Simulation summary

intermetallic Al3Sc (space group Pm-3m), freestanding (111) thin film (t = 1.18 nm), 5 layers of atoms, upper face decorated with ordered hydrogen adatoms (3.5 nm⁻²), J ∥ [1-21], T = 300 K / r2SCAN (remark: not checked against measurements) / ballistic-limit G/W (chemical potential shift Δμ = -0.2 eV): 5.52 G₀/nm / ballistic-limit G/W (chemical potential shift Δμ = -0.1 eV): 4.72 G₀/nm / ballistic-limit G/W (chemical potential shift Δμ = +0.1 eV): 5.42 G₀/nm / ballistic-limit G/W (chemical potential shift Δμ = +0.2 eV): 5.40 G₀/nm
the reaction AlH(iPr-amd)* → Al(iPr-amd)* + H* on Al/Ni-terminated NiAl(110), iPr-amd: N,N'-diisopropylacetamidinate / optB88-vdW//rev-vdW-DF2 (remark: the same calculation in rev-vdW-DF2 missed its lab check) / activation energy (E_a) relative to the adsorbed reactant state: 0.12 eV
gaseous Sn(OMe)2⁻, doublet, anion of: dimethoxotin / ωB97X-D3(BJ) / zero-point vibrational energy: 2.207 eV
fcc Ir(111) / 4 atomic planes of W2N (fcc metal with ordered N in half of its octahedral holes)(001) / fcc Ir(111) junction, films in order from the bottom, supercell of 15/5/15 surface cells, strained ≤ 2.8% to match, close-packed rows of each film at 4° then 4° to those of the film below, no misorientation between the two leads / LAK + Landauer transport (remark: the same calculation in r2SCAN missed its lab check on sharp joins of pure metals; an idealized interface; a layer is distorted or partly rebuilt) / areal resistance: 3.22 fΩ m² / mean electron reflection probability: 85.9 % / areal Landauer conductance: 0.2669 ×10¹⁵ S/m²
a-SiO2 (4.1 OH/nm²), reaction O-H* + MoO2Cl2 → O-MoO2Cl* + HCl at a full inhibitor layer of bis(dimethylamino)dimethylsilane (bound by SiMe2(NMe2)2 + H* → SiC4H12N* + C2H7N; 2.1 per nm²), less one molecule per cell,, cell footprint 1.45 nm² / r²SCAN+rVV10 (remark: not checked against measurements; one patch of a glass that a learned potential made; the reference layer relaxed to a lower form; the slab has a lower form) / E(adsorbed products) − E(separated reactants): -0.10 eV / reaction energy from the separated reactants to the separated products: 0.27 eV
Si (space group Fd-3m), 1/6[11-2](111) slip, glide set / HSE06 on r²SCAN geometries (remark: not checked against measurements) / unstable stacking-fault energy, relaxed only along the normal: 1994 mJ/m² / generalised stacking fault energy at complete slip, with relaxation restricted to the normal direction: 48.8 mJ/m²
AlN(10-10), with one NH2 on each top Al and one H on each top N, Cl atom (in AlCl2; bonded to Al; accepting 3 H bonds from N; one of 2 alike) of the adsorbed product of the step N-H* + AlCl3 → N-AlCl2* + HCl, coverage 1.08 per nm² / PBEsol ΔSCF on r²SCAN+rVV10 geometries (remark: not checked against measurements; the product may have lower forms) / Cl 2p3/2 BE shift (reference: Cl attached to Al in AlCl3 vapor): -2.93 eV
hydroxylated m-HfO2(-111) with 2.3 terminal and 2.3 bridging OH groups per nm², band of the bend of OH bonded to two Hf (the 3rd highest in wavenumber of 5 such; one mode per cell) at the reacting site after the step O-H* + HfBr4 → O-HfBr3* + HBr, cell covering 1.3 square nanometres / rev-vdW-DF2 (remark: not checked against measurements; the product may have lower forms) / infrared band strength per cell for out-of-plane polarisation: 62 km/mol
gas-phase reaction NiBr2 → NiBr + Br / CCSD(T)//PBE0-D3(BJ) (remark: the program warned about an electronic state) / bond dissociation enthalpy at 298 K: 296.3 kJ/mol
gas-phase reaction Ge(NMe2)2(OH)2 → Ge(NMe2)2(OH) + OH / r²SCAN-D4//PBE0-D3(BJ) (remark: not checked against measurements) / bond dissociation enthalpy at 298 K: 400.5 kJ/mol
reaction TaF* → Ta* + F* on N-terminated ε-TaN(10-11) / harmonic transition-state theory on rev-vdW-DF2 (remark: this method missed its lab check on barriers) / log10 of the forward rate coefficient in s⁻¹ at 200 °C: -1.8 / log10 of the forward rate coefficient in s⁻¹ at 300 °C: 0.7 / log10 of the forward rate coefficient in s⁻¹ at 400 °C: 2.4 / log10 of the backward rate constant in site⁻¹ s⁻¹ at 300 °C and unit coverages: 6.6
amorphous HfO2 on an amorphous In2O3 substrate, model's 30 In atoms bonded to six O in the amorphous In2O3 in a stack / PBEsol on HSE06 geometries (remark: atoms' shifts narrowly missed their lab check; one small model of the interface) / mean initial-state In 3d binding energy shift relative to the average in the amorphous In2O3 interior: -0.09 eV / minimum In 3d binding-energy shift in the initial-state approximation, referenced to the mean line inside the amorphous In2O3 layer: -0.49 eV / highest In 3d core-level BE shift excluding final-state effects, referenced to the mean line inside the amorphous In2O3: 0.22 eV
bare W(110) surface, tetrakis(dimethylamido)hafnium adsorbed on a full inhibitor layer of thiophene (bound by thiophene → C4H4S*; 2.7 per nm²), less one molecule per cell,, cell footprint 1.48 nm² / transition-state theory on r²SCAN+rVV10 (remark: not checked against measurements; with estimated vibrations) / Arrhenius parameter E_a of molecular desorption at 250 °C: 1.01 eV / log10 of the frequency factor for molecular desorption in s⁻¹ at 250 °C: 19.1 / log10[k_des,mol (s⁻¹)] at 150 °C: 7.0 / log10[k_des,mol (s⁻¹)] at 250 °C: 9.3 / log10[k_des,mol (s⁻¹)] at 350 °C: 10.9
(O2)_Se substitutional defect in an isolated GaSe monolayer / HSE06 (remark: not checked against measurements) / defect formation energy in the neutral charge state, with chemical potentials set by O2 gas and solid Se: -3.42 eV
AbA BcB-stacked Janus bilayer MoSSe (Se-Mo-S/S-Mo-Se), site order: bottom to top, uppercase = anion / rev-vdW-DF2 (remark: not checked against measurements) / valence-band maximum (VBM) vs. vacuum above the slab: -4.879 eV / energy of the conduction band bottom with the top-side vacuum level set to zero: -3.968 eV
amorphous InGaZnO_x (In/Ga/Zn molar ratio 1/1/4), O atom (bonded to 1 Ga and 2 Zn; 3.62 Å from the defect) at interstitial H (charge +1; as a hydroxyl; nearest metals Ga at 2.5 Å, Zn at 2.5 Å, Zn at 2.5 Å, Zn at 2.6 Å and Zn at 2.9 Å) / HSE06 on r²SCAN geometries (remark: such values missed their lab check; a learned potential made the glass) / ¹⁷O quadrupole coupling C_Q (eQV_zz/h): 5.72 MHz
gas-phase abstraction Ru(CH2CHCHCH2)(PhEt) + H → Ru(cyclo[C(CHCH3)CHCHCHCHCH])(CH2CHCHCH2) + H2, PhEt: ethylbenzene / ωB97M-V//ωB97X-D3(BJ) (remark: this method missed its lab check on transition metals' reaction enthalpies) / heat of reaction ΔH at 298 K: -53.7 kJ/mol / reaction Gibbs free energy (T = 100 °C, p = 1 bar): -62.2 kJ/mol / reaction Gibbs free energy (T = 200 °C, p = 1 bar): -64.9 kJ/mol / reaction Gibbs free energy (T = 300 °C, p = 1 bar): -67.8 kJ/mol / reaction Gibbs free energy (T = 400 °C, p = 1 bar): -70.8 kJ/mol
gas-phase ion-pair process e⁻ + MnO(OH)2 → MnO(OH)⁺ + OH⁻ + e⁻ / CCSD(T)//ωB97X-D3(BJ) (remark: not checked against measurements; some of this molecule's thresholds have a large triples correction; spin-contaminated) / thermodynamic threshold energy at 0 K: 10.99 eV
a parallel bilayer of WS2 sliding from AbA BcB to AbA CaC stacking, at +2% biaxial strain, sites lettered from the bottom, anions in capitals / rev-vdW-DF2 (remark: not checked against measurements) / a (constrained to the lattice constant of an identically strained monolayer): 3.234 Å / change in the electrostatic potential jump, upper minus lower vacuum: 135.5 mV / 2D ferroelectric polarization (half the magnitude of the out-of-plane dipole change per area on switching): 0.600 pC/m / C11 component of the monolayer's 2D stiffness tensor: 129.6 N/m / C12 component of the monolayer's 2D stiffness tensor: 27.4 N/m
gaseous AgO⁻, triplet, anion of: silver monoxide / ωB97X-D3(BJ) / d(Ag–O): 2.118 Å
CuAu-ordered GaAlAs2 (space group P-4m2), substitutional lithium on the aluminum site (LiAl), atomically ordered alloy / r2SCAN / Li–As nearest-neighbour bond length for charge 0: 2.39 Å / off-center displacement of Li (charge state 0): 0.02 Å / Li–As nearest-neighbour bond length for charge -1: 2.42 Å / off-center displacement of Li (charge state -1): 0.00 Å / Li–As nearest-neighbour bond length for charge -2: 2.41 Å / off-center displacement of Li (charge state -2): 0.02 Å
germanium-doped GaAs (F-43m) with a dopant concentration of 6.9×10²⁰ atoms/cm³ (3.12% of the arsenic replaced), periodically doped with neutral impurities, r2SCAN cell parameters from before doping, excluding SOC / LAK on r²SCAN geometries (remark: not checked against measurements) / Fermi level position below the valence band maximum: 0.207 eV / Fermi level position below the conduction band minimum: 1.555 eV
wurtzite ZnO with Ti on 2.08% of the cation sites and compensating vacancies on 2.08% of the cation sites, stress-free, one quasi-random Zn46TiO48 cell / HSE06 (remark: not checked against measurements) / ε_11^S (static, ⊥ c): 8.38 / static k value along c at fixed strain: 9.55
amorphous SiN:H containing 20 at.% hydrogen (modeled as Si44N62H26), reaction Si-N + HF → Si-F + H-N of one molecule with one Si-N bond, one representative bond, d(Si–N) = 1.76 Å, forming ∠Si–N–Si = 120° and 122°, attacked Si bound to 4 N, leaving N to 3 Si / rev-vdW-DF2 on r²SCAN+rVV10 geometries (remark: the same calculation in r2SCAN+rVV10 missed its lab check on reaction energies; the glass is a bond-switching model; other bonds change too; the attacked bond doesn't fully break) / Δ_rE relative to the infinitely separated molecule and glass, negative if exoergic: 0.56 eV
gaseous IrF⁻, quartet, anion of: iridium monofluoride / ωB97X-D3(BJ) / d(Ir–F): 2.014 Å
CH2OH adsorbed on Ni/Si-terminated NiSi(010) (axes b < a < c) / optB88-vdW//rev-vdW-DF2 (remark: the same calculation in rev-vdW-DF2 missed its lab check) / energy of formation from CH4(g), H2O(g) and H2(g): 0.32 eV
β-Si3N4(0001) functionalized with NH2 at 6.0/nm² and NH at 6.0/nm², band of the symmetric N-H stretch of NH2 bonded to Si (2 modes per cell) at the reacting site after the step N-MoF5* + NH3 → N-MoF4(NH2)* + HF (earlier: MoF6 binds at N-H and loses F as HF; one surface proton had also moved), cell covering 1.5 square nanometres / rev-vdW-DF2 (remark: the product may have lower forms) / mean length of the bonds involved in the stretch: 1.021 Å
calcium- and fluorine-doped TiO2 of the α-PbO2 type (1 Ca in place of titanium and 2 F in place of oxygen in 16 formula units), stress-free, lowest-energy arrangement identified / HSE06 on r²SCAN+rVV10 geometries (remark: the same calculation in r2SCAN+rVV10 missed its lab check; the rutile cell can't hold a distortion that may lower it; these methods wrongly put other TiO2 phases below rutile; the α-PbO2-type cell's phonons weren't tested) / total-energy difference (this phase minus rutile): -12.3 meV per formula unit
InGaZnO4 with an amorphous structure, In atom (bonded to 6 O; 3.93 Å from the defect) at an O vacancy (charge +2; the missing O was bonded to 2 In and 1 Ga; nearest metals In at 2.3 Å, In at 2.5 Å, Ga at 3.0 Å, In at 3.2 Å and Ga at 3.4 Å) / r2SCAN (remark: not checked against measurements; a learned potential made the glass; without the cell's charged background, about 0.2 eV higher per unit of positive charge; with the core hole its sign may differ) / In 1s binding energy shift in the initial-state approximation, relative to the In mean in the pristine film: -0.20 eV / In 1s binding energy shift without final-state effects, relative to the same atom in the absence of the defect: 0.28 eV
the gas-phase reaction Ti(NEt2)(OMe)3 → Ti(NEt2)(OMe)2 + OMe / a collision-limit estimate on ωB97M-V//PBE0-D3(BJ) (remark: not checked against measurements; unsure, as CCSD(T) disagrees) / common logarithm of an upper bound on the high-pressure-limit rate constant in s⁻¹ at 200 °C: -23.0 / common logarithm of an upper bound on the high-pressure-limit rate constant in s⁻¹ at 300 °C: -15.6 / common logarithm of an upper bound on the high-pressure-limit rate constant in s⁻¹ at 400 °C: -10.4
2×1-reconstructed (100) face of germanium with each row consisting of identically oriented OH–Ge–Ge–H dimers, gain peak (mostly the symmetric C-H stretch of CH3 bonded to Si) in the infrared difference spectrum (after less before, reacting groups only, field normal to the surface, 20 cm-1 line width) of the step O-H* + SiMe3(NMe2) → O-SiMe3* + HNMe2, cell covering 1.3 square nanometres / r²SCAN+rVV10 (remark: not checked against measurements; this method's intensities are noisy on Si and Ge, and weak ones by twofold or more; the product may have lower forms) / ΔI_IR gained per cell (equal-height single line): 1.0 km/mol
Ir(111), with a quarter layer of O in fcc hollows (2×2), reaction RuCp2 → C10H9Ru* + H* (dissociative adsorption), cell cross-section 1.02 nm² parallel to the surface / rev-vdW-DF2//r²SCAN+rVV10 (remark: not checked against measurements) / E_rxn (product vs. separated reactants): -1.03 eV / ΔE_rxn from the separated reactants to the product, at the most favourable site found: -1.13 eV